La3Si6N11 (space group P4bm); r2SCAN meta-GGA; average Bader volume of La 18.7 Å^3; average Bader volume of Si 3.2 Å^3; average Bader volume of N 16.1 Å^3
YPd12B4 (space group Im-3); r2SCAN meta-GGA; average Bader volume of Y 12.9 Å^3; average Bader volume of Pd 16.9 Å^3; average Bader volume of B 6.5 Å^3
K3Cu2PuCl9 (space group C2/m); r2SCAN+U+rVV10; average Bader volume of K 22.8 Å^3; average Bader volume of Cu 11.8 Å^3; average Bader volume of Pu 18.7 Å^3; average Bader volume of Cl 30.7 Å^3
Ca3Ni2Pt7 (space group R-3m); r2SCAN meta-GGA; average Bader volume of Ca 12.9 Å^3; average Bader volume of Ni 12.3 Å^3; average Bader volume of Pt 21.0 Å^3